When SrCa3Ag6Al2 (space group R3m) is calculated with PET-MAD-S 1.6 (machine-learned potential), the shear modulus (Hill average) is 24.35 GPa, the Young's modulus (Hill average) is 63.01 GPa, the elastic constant C11 is 89.39 GPa, the elastic constant C12 is 31.39 GPa, the elastic constant C13 is 32.57 GPa and the elastic constant C33 is 86.24 GPa.
We ran PET-MAD-S 1.6+D3(BJ) (machine-learned potential) on Po3TeSe8 (space group P2/m) and found that its shear modulus (Hill average) is 14.39 GPa, its Young's modulus (Hill average) is 36.83 GPa, its highest zone-centre vibration of the computed cell is 216.8 cm⁻¹, its energy of mixing from TeSe2 and PoSe2 in the R-3m structure is 0.396 meV/atom and its Poisson's ratio (Hill average) is 0.279.
When InGeTe3 (space group P-31m) is calculated with rVV10, the shear modulus (Hill average) is 13.17 GPa, the Young's modulus (Hill average) is 33.96 GPa, the elastic constant C11 is 64.33 GPa, the elastic constant C12 is 23.33 GPa, the elastic constant C13 is 13.64 GPa and the elastic constant C33 is 31.32 GPa.
When Lu4N3 (space group I4/mmm) is calculated with SevenNet-0 (machine-learned potential), the shear modulus (Hill average) is 74.80 GPa, the Young's modulus (Hill average) is 192.1 GPa, the elastic constant C11 is 262.5 GPa, the elastic constant C12 is 90.54 GPa, the elastic constant C13 is 89.15 GPa and the elastic constant C33 is 273.4 GPa.
When V3InC2 (space group P63/mmc) is calculated with PET-MAD-S 1.6 (machine-learned potential), the shear modulus (Hill average) is 119.7 GPa, the Young's modulus (Hill average) is 289.0 GPa, the elastic constant C11 is 341.7 GPa, the elastic constant C12 is 92.01 GPa, the elastic constant C13 is 79.30 GPa and the elastic constant C33 is 300.4 GPa.
When PbSn4Te5 (space group R-3m) is calculated with MACE-MPA-0 (machine-learned potential), the shear modulus (Hill average) is 20.43 GPa, the Young's modulus (Hill average) is 51.87 GPa, the elastic constant C11 is 63.83 GPa, the elastic constant C12 is 19.14 GPa, the elastic constant C13 is 29.79 GPa and the elastic constant C33 is 52.70 GPa.
We ran PET-MAD-S 1.6 (machine-learned potential) on Ta2SiC (space group R-3m) (remark: doubtful: the cell is unstable against strain in DFT) and found that its shear modulus (Hill average) is 80.43 GPa, its Young's modulus (Hill average) is 213.6 GPa, its elastic constant C11 is 291.2 GPa, its elastic constant C12 is 133.8 GPa, its elastic constant C13 is 170.2 GPa and its elastic constant C33 is 349.8 GPa.
We ran PET-OMat-S (machine-learned potential) on Ti6Mn3Al2Tl (space group Cmmm) and found that its shear modulus (Hill average) is 54.47 GPa, its Young's modulus (Hill average) is 143.5 GPa, its Poisson's ratio (Hill average) is 0.317, its longitudinal speed of sound in a polycrystal is 5.636 km/s, its transverse speed of sound in a polycrystal is 2.916 km/s and its elastic Debye temperature is 391.1 K.
We ran PET-MAD-S 1.6 (machine-learned potential) on In5NP4 (space group Imm2) and found that its shear modulus (Hill average) is 34.42 GPa, its Young's modulus (Hill average) is 89.32 GPa, its Poisson's ratio (Hill average) is 0.297, its Vickers hardness (empirical estimate) is 5.197 GPa, its longitudinal speed of sound in a polycrystal is 4.852 km/s and its transverse speed of sound in a polycrystal is 2.605 km/s.
When HfW2Si2C5 (space group R3m) is calculated with PET-OMat-S (machine-learned potential), the shear modulus (Hill average) is 59.08 GPa, the Young's modulus (Hill average) is 160.9 GPa, the elastic constant C11 is 300.6 GPa, the elastic constant C12 is 130.9 GPa, the elastic constant C13 is 127.5 GPa and the elastic constant C33 is 384.9 GPa.
When ordered Mo0.75W0.25C (space group Cm) is calculated with PET-OMat-S (machine-learned potential), the shear modulus (Hill average) is 98.57 GPa, the Young's modulus (Hill average) is 250.4 GPa, the highest zone-centre vibration of the computed cell is 620.8 cm⁻¹, the energy of mixing from WC and MoC in the Cmcm structure is -5.594 meV/atom, the Poisson's ratio (Hill average) is 0.270 and the longitudinal speed of sound in a polycrystal is 5.744 km/s.
When YZn2SbO6 (space group R3) is calculated with SevenNet-0 (machine-learned potential), the shear modulus (Hill average) is 57.63 GPa, the Young's modulus (Hill average) is 152.6 GPa, the elastic constant C11 is 247.1 GPa, the elastic constant C12 is 126.3 GPa, the elastic constant C13 is 95.61 GPa and the elastic constant C33 is 188.6 GPa.
We ran DFT (r2SCAN) on ordered SrS0.5Te0.5 (space group R-3m) and found that its shear modulus (Hill average) is 27.56 GPa, its Young's modulus (Hill average) is 67.88 GPa, its elastic constant C11 is 75.86 GPa, its elastic constant C12 is 22.40 GPa and its elastic constant C13 is 28.08 GPa.
We ran HISS on BaGa2Te4 (space group P4/nbm) and found that its shear modulus (Hill average) is 14.02 GPa, its Young's modulus (Hill average) is 35.15 GPa, its elastic constant C11 is 37.37 GPa, its elastic constant C12 is 14.92 GPa, its elastic constant C13 is 12.79 GPa and its elastic constant C33 is 62.01 GPa.
We ran PET-MAD-S 1.6 (machine-learned potential) on ZrV2N (space group P4/nmm) and found that its shear modulus (Hill average) is 69.85 GPa, its Young's modulus (Hill average) is 187.2 GPa, its elastic constant C11 is 334.6 GPa, its elastic constant C12 is 155.8 GPa, its elastic constant C13 is 121.5 GPa and its elastic constant C33 is 297.3 GPa.
When TiMoCSi (space group Pmm2) is calculated with PET-MAD-S 1.6 (machine-learned potential), the shear modulus (Hill average) is 81.03 GPa, the Young's modulus (Hill average) is 211.8 GPa, the Poisson's ratio (Hill average) is 0.307, the longitudinal speed of sound in a polycrystal is 7.096 km/s, the transverse speed of sound in a polycrystal is 3.747 km/s and the elastic Debye temperature is 527.3 K.